{"formula": "clean (110) facet of W", "case": "reaction Ta(NMe2)5 → Ta(NMe2)4* + NMe2* (Ta(NMe2)5 = pentakis(dimethylamido)tantalum) at a full inhibitor layer of butanethiol (bound by BuSH → C4H9* + S* + ½ H2; 2.7 per nm²), 1.48 nm² surface unit cell, gas-phase pressure of 10 Pa", "xc": "transition-state theory on optB88-vdW//r2SCAN+rVV10", "remark": "not checked against measurements; an unconfirmed saddle; the inhibitors move aside, over an unknown barrier; with estimated vibrations", "Arrhenius Ea of the reaction from the adsorbed state at 250 °C [eV]": 1.63, "base-10 logarithm of the unimolecular rate constant from the adsorbed state in s⁻¹ at 250 °C": -6.1, "log10 of the forward rate per site in s⁻¹ at 250 °C, ignoring the reverse reaction": -11.6}
{"formula": "clean (110) facet of Mo", "case": "reaction MoO2Br2 → MoOBr2* + O* at a full inhibitor layer of acetylacetone (enol) (bound by Hacac → C5H7O2* + ½ H2; 3.3 per nm²), 1.54 nm² surface unit cell, gas-phase pressure of 10 Pa", "xc": "transition-state theory on rev-vdW-DF2//r2SCAN+rVV10", "remark": "not checked against measurements; from a constrained structure, not a true saddle; the adsorbed precursor is ionized, so this holds only at about one per cell; the top may be a constrained point on the way into the layer; with estimated vibrations", "Arrhenius Ea of the reaction from the adsorbed state at 400 °C [eV]": 0.81, "base-10 logarithm of the unimolecular rate constant from the adsorbed state in s⁻¹ at 400 °C": 6.3, "log10 of the forward rate per site in s⁻¹ at 400 °C, ignoring the reverse reaction": -2.4}
{"formula": "a-TiO2 with a surface OH coverage of 4.1 per nm²", "case": "reaction O-H* + HfCl4 → O-HfCl3* + HCl at a full inhibitor layer of pyridine (bound by pyridine + H* → C5H6N*; 1.4 per nm²), less one molecule per cell,, 1.46 nm² surface unit cell, gas-phase pressure of 10 Pa", "xc": "transition-state theory on rev-vdW-DF2//r2SCAN+rVV10", "remark": "not checked against measurements; one patch of a glass that a learned potential made; with estimated vibrations", "Arrhenius Ea of the reaction from the adsorbed state at 250 °C [eV]": 1.29, "base-10 logarithm of the unimolecular rate constant from the adsorbed state in s⁻¹ at 250 °C": 0.7, "log kb (base 10, backward reaction, s⁻¹) at 250 °C": 10.3, "Arrhenius desorption energy E_des of the gaseous product, T = 250 °C [eV]": 0.31, "base-10 logarithm of the product desorption rate constant in s⁻¹ at 250 °C": 12.8, "decadic logarithm of the reaction probability per incident molecule at 250 °C": 0.0}
{"formula": "clean (0001) facet of Ru", "case": "reaction Ru(tmm)(CO)3 → C7H5O3Ru* + H* (by C-H scission; Ru(tmm)(CO)3 = tricarbonyl(trimethylenemethane)ruthenium) at a full inhibitor layer of 1,3-dimethylimidazol-2-ylidene (bound by IMe → C5H7N2* + ½ H2; 3.8 per nm²), 1.57 nm² surface unit cell, gas-phase pressure of 10 Pa", "xc": "transition-state theory on optB88-vdW//r2SCAN+rVV10", "remark": "not checked against measurements; from a constrained structure, not a true saddle; with estimated vibrations", "Arrhenius Ea of the reaction from the adsorbed state at 250 °C [eV]": 4.25, "base-10 logarithm of the unimolecular rate constant from the adsorbed state in s⁻¹ at 250 °C": -28.5, "decadic logarithm of the reaction probability per incident molecule at 250 °C": -41.0}
{"formula": "a-SiO2 with a surface OH coverage of 4.1 per nm²", "case": "reaction [C2HN3]H* + RuO4 → [C2HN3]ORuO2(OH)* at a full inhibitor layer of 1,2,4-triazole (bound by triazole + OH* → C2H2N3* + H2O; 3.4 per nm²), less one molecule per cell,, 1.45 nm² surface unit cell, gas-phase pressure of 10 Pa", "xc": "transition-state theory on r2SCAN+rVV10", "remark": "not checked against measurements; from a constrained structure, not a true saddle; one patch of a glass that a learned potential made; the slab has a lower form; with estimated vibrations", "Arrhenius Ea of the reaction from the adsorbed state at 250 °C [eV]": 0.94, "log10 of the pre-exponential factor for the reaction from the adsorbed state in s⁻¹ at 250 °C": 11.2, "base-10 logarithm of the unimolecular rate constant from the adsorbed state in s⁻¹ at 250 °C": 2.1, "log kb (base 10, backward reaction, s⁻¹) at 250 °C": -9.7, "decadic logarithm of the reaction probability per incident molecule at 250 °C": -9.2}
{"formula": "amorphous WO3 with 4.1 OH/nm² (model of the native oxide on W)", "case": "reaction O-H* + MoO2Cl2 → O-MoO2Cl* + HCl at a full inhibitor layer of ethanol (bound by EtOH + OH* → C2H5O* + H2O; 3.4 per nm²), 1.46 nm² surface unit cell, gas-phase pressure of 10 Pa", "xc": "transition-state theory on r2SCAN+rVV10", "remark": "not checked against measurements; one patch of a glass that a learned potential made; with estimated vibrations", "Arrhenius Ea of the reaction from the adsorbed state at 400 °C [eV]": 1.10, "log10 of the pre-exponential factor for the reaction from the adsorbed state in s⁻¹ at 400 °C": 13.2, "base-10 logarithm of the unimolecular rate constant from the adsorbed state in s⁻¹ at 400 °C": 5.0, "log kb (base 10, backward reaction, s⁻¹) at 400 °C": 10.5, "decadic logarithm of the reaction probability per incident molecule at 400 °C": -6.6}
{"formula": "clean (111) facet of Cu", "case": "reaction HfCl4 → HfCl3* + Cl* at a full inhibitor layer of 1,3-dimethylimidazol-2-ylidene (bound by IMe → C5H7N2* + ½ H2; 3.4 per nm²), less one molecule per cell,, 1.48 nm² surface unit cell, gas-phase pressure of 10 Pa", "xc": "transition-state theory on optB88-vdW//r2SCAN+rVV10", "remark": "not checked against measurements; the inhibitors move aside, over an unknown barrier; with estimated vibrations", "Arrhenius Ea of the reaction from the adsorbed state at 250 °C [eV]": 0.47, "base-10 logarithm of the unimolecular rate constant from the adsorbed state in s⁻¹ at 250 °C": 8.6, "log kb (base 10, backward reaction, s⁻¹) at 250 °C": 8.3, "log10 of the forward rate per site in s⁻¹ at 250 °C, ignoring the reverse reaction": 3.5}
{"formula": "a-HfO2 with a surface OH coverage of 6.7 per nm²", "case": "reaction O-H* + MoO2Cl2 → O-MoO2Cl* + HCl at a full inhibitor layer of acetylacetone (enol) (bound by Hacac + OH* → C5H7O2* + H2O; 3.3 per nm²), less one molecule per cell,, 1.19 nm² surface unit cell, gas-phase pressure of 10 Pa", "xc": "transition-state theory on optB88-vdW//r2SCAN+rVV10", "remark": "not checked against measurements; from a constrained structure, not a true saddle; one patch of a glass that a learned potential made; the products lie above the transition state; with estimated vibrations", "Arrhenius Ea of the reaction from the adsorbed state at 400 °C [eV]": 0.35, "base-10 logarithm of the unimolecular rate constant from the adsorbed state in s⁻¹ at 400 °C": 10.6, "decadic logarithm of the reaction probability per incident molecule at 400 °C": -0.1}
{"formula": "amorphous Si2N2O with surface coverages of 1.7 nm⁻² for NH2, 3.4 nm⁻² for OH and 3.4 nm⁻² for NH", "case": "reaction O-H* + MoCl5 → O-MoCl4* + HCl at a full inhibitor layer of (dimethylamino)trimethylsilane (bound by SiMe3(NMe2) + H* → SiC3H9* + C2H7N; 2.5 per nm²), less one molecule per cell,, 1.18 nm² surface unit cell, gas-phase pressure of 10 Pa", "xc": "transition-state theory on r2SCAN+rVV10", "remark": "not checked against measurements; an unconfirmed saddle; its edge-sharing tetrahedra may be unusually reactive; one patch of a glass that a learned potential made; the slab has a lower form; with estimated vibrations", "Arrhenius Ea of the reaction from the adsorbed state at 400 °C [eV]": 0.47, "log10 of the pre-exponential factor for the reaction from the adsorbed state in s⁻¹ at 400 °C": 9.3, "base-10 logarithm of the unimolecular rate constant from the adsorbed state in s⁻¹ at 400 °C": 5.8, "log kb (base 10, backward reaction, s⁻¹) at 400 °C": -1.7, "decadic logarithm of the reaction probability per incident molecule at 400 °C": -6.3}
{"formula": "hydroxylated m-ZrO2(-111) with 4.5 × 10¹⁴ bridging OH/cm²", "case": "reaction O-H* + Ru(dmpd)2 → O-Ru(dmpd)* + Hdmpd (Ru(dmpd)2 = bis(2,4-dimethylpentadienyl)ruthenium), 1.33 nm² surface unit cell, gas-phase pressure of 10 Pa", "xc": "transition-state theory on r2SCAN+rVV10", "remark": "this method missed its lab check on sticking probabilities", "Arrhenius Ea of the reaction from the adsorbed state at 250 °C [eV]": 1.35, "log10 of the pre-exponential factor for the reaction from the adsorbed state in s⁻¹ at 250 °C": 12.2, "base-10 logarithm of the unimolecular rate constant from the adsorbed state in s⁻¹ at 250 °C": -0.8, "log kb (base 10, backward reaction, s⁻¹) at 250 °C": 5.3, "decadic logarithm of the reaction probability per incident molecule at 250 °C": -8.8}
{"formula": "amorphous Si3N4 with 4.3×10¹⁴ cm⁻² NH2 and 4.3×10¹⁴ cm⁻² NH", "case": "reaction [C5H7O2]* + Mo(CO)6 → [C5H7O2]Mo(CO)5* + CO at a full inhibitor layer of acetylacetone (enol) (bound by Hacac + NH2* → C5H7O2* + NH3; 3.4 per nm²), less one molecule per cell,, 1.16 nm² surface unit cell, gas-phase pressure of 10 Pa", "xc": "transition-state theory on rev-vdW-DF2//r2SCAN+rVV10", "remark": "not checked against measurements; an unconfirmed saddle; its edge-sharing tetrahedra may be unusually reactive; one patch of a glass that a learned potential made; the slab has a lower form; with estimated vibrations", "Arrhenius Ea of the reaction from the adsorbed state at 250 °C [eV]": 1.22, "base-10 logarithm of the unimolecular rate constant from the adsorbed state in s⁻¹ at 250 °C": 0.8, "log kb (base 10, backward reaction, s⁻¹) at 250 °C": 5.8, "decadic logarithm of the reaction probability per incident molecule at 250 °C": -11.5}
{"formula": "a-Ta2O5 with a surface OH coverage of 4.7 per nm²", "case": "reaction O-H* + Ru(PhEt)(Et-chd) → O-Ru(PhEt)(Et-chd·H)* (Ru(PhEt)(Et-chd) = (1-ethyl-1,4-cyclohexadiene)(ethylbenzene)ruthenium), 1.27 nm² surface unit cell, gas-phase pressure of 10 Pa", "xc": "transition-state theory on r2SCAN+rVV10", "remark": "this method missed its lab check on sticking probabilities; a lower path may exist; a structure isn't fully relaxed; one patch of a glass that a learned potential made; the slab has a lower form; with estimated vibrations", "Arrhenius Ea of the reaction from the adsorbed state at 250 °C [eV]": 0.59, "log10 of the pre-exponential factor for the reaction from the adsorbed state in s⁻¹ at 250 °C": 11.7, "base-10 logarithm of the unimolecular rate constant from the adsorbed state in s⁻¹ at 250 °C": 6.0, "log10 of the forward rate per site in s⁻¹ at 250 °C, ignoring the reverse reaction": 4.0}
{"formula": "bare TiN(100)", "case": "reaction MoCp2H2 → MoH2(C5H5)* + C5H5* (MoCp2H2 = bis(cyclopentadienyl)dihydridomolybdenum) at a full inhibitor layer of acetylacetone (enol) (bound by Hacac → C5H7O2* + ½ H2; 3.4 per nm²), 1.78 nm² cell, gas at 10 Pa", "xc": "transition-state theory on r2SCAN+rVV10", "remark": "not checked against measurements; a structure isn't fully relaxed; from a constrained structure, not a true saddle; with estimated vibrations", "Arrhenius Ea of the reaction from the adsorbed state at 250 °C [eV]": 5.10, "log10 of the pre-exponential factor for the reaction from the adsorbed state in s⁻¹ at 250 °C": 12.3, "base-10 logarithm of the unimolecular rate constant from the adsorbed state in s⁻¹ at 250 °C": -36.8, "decadic logarithm of the reaction probability per incident molecule at 250 °C": -49.5}
{"formula": "Cu2O(100) model of the Cu native oxide, with 5.6 bridging OH sites per nm²", "case": "reaction [C2H5O]* + MoCl5 → Cl* + [C2H5O]MoCl4 at a full inhibitor layer of ethanol (bound by EtOH + OH* → C2H5O* + H2O; 5.6 per nm²), less one molecule per cell,, 1.43 nm² surface unit cell, gas-phase pressure of 10 Pa", "xc": "transition-state theory on rev-vdW-DF2//r2SCAN+rVV10", "remark": "not checked against measurements; from a constrained structure, not a true saddle; with estimated vibrations", "Arrhenius Ea of the reaction from the adsorbed state at 400 °C [eV]": 0.65, "base-10 logarithm of the unimolecular rate constant from the adsorbed state in s⁻¹ at 400 °C": 8.7, "decadic logarithm of the reaction probability per incident molecule at 400 °C": -1.0}
{"formula": "2×1-reconstructed Si(100) with both atoms of each dimer terminated by one H apiece", "case": "reaction Si-H* + SiHCl3 → Si-Cl* + SiH2Cl2, 1.18 nm² surface unit cell, gas-phase pressure of 10 Pa", "xc": "transition-state theory on rev-vdW-DF2//r2SCAN+rVV10", "remark": "this method missed its lab check on sticking probabilities", "Arrhenius Ea of the reaction from the adsorbed state at 250 °C [eV]": 1.44, "base-10 logarithm of the unimolecular rate constant from the adsorbed state in s⁻¹ at 250 °C": -1.5, "log kb (base 10, backward reaction, s⁻¹) at 250 °C": -1.2, "decadic logarithm of the reaction probability per incident molecule at 250 °C": -15.6}
{"formula": "a-Al2O3 with a surface OH coverage of 7.2 per nm²", "case": "reaction O-H* + WCl5 → O-WCl4* + HCl at a full inhibitor layer of acetic acid (bound by AcOH + OH* → C2H3O2* + H2O; 5.4 per nm²), 1.11 nm² surface unit cell, gas-phase pressure of 10 Pa", "xc": "transition-state theory on HSE06-D3(BJ)//r2SCAN+rVV10", "remark": "not checked against measurements; a surface atom is drawn up, over an unknown barrier; an unconfirmed saddle; one patch of a glass that a learned potential made; other bonds change too; the reference layer relaxed to a lower form; the slab has a lower form; with estimated vibrations", "Arrhenius Ea of the reaction from the adsorbed state at 400 °C [eV]": 2.89, "base-10 logarithm of the unimolecular rate constant from the adsorbed state in s⁻¹ at 400 °C": -7.8, "decadic logarithm of the reaction probability per incident molecule at 400 °C": -16.5}
{"formula": "wz-CoO(0001) with 5.7 bridging OH nm⁻², as a model of the native oxide on cobalt", "case": "reaction O-H* + Ru(tmm)(CO)3 → O-Ru(CO)3(tmm·H)* (Ru(tmm)(CO)3 = tricarbonyl(trimethylenemethane)ruthenium) at a full inhibitor layer of acetylacetone (enol) (bound by Hacac + OH* → C5H7O2* + H2O; 2.8 per nm²), 1.40 nm² surface unit cell, gas-phase pressure of 10 Pa", "xc": "transition-state theory on r2SCAN+rVV10", "remark": "not checked against measurements; from a constrained structure, not a true saddle; other bonds change too; with estimated vibrations", "Arrhenius Ea of the reaction from the adsorbed state at 250 °C [eV]": 2.31, "log10 of the pre-exponential factor for the reaction from the adsorbed state in s⁻¹ at 250 °C": 12.9, "base-10 logarithm of the unimolecular rate constant from the adsorbed state in s⁻¹ at 250 °C": -9.4, "log kb (base 10, backward reaction, s⁻¹) at 250 °C": -5.5, "decadic logarithm of the reaction probability per incident molecule at 250 °C": -22.3}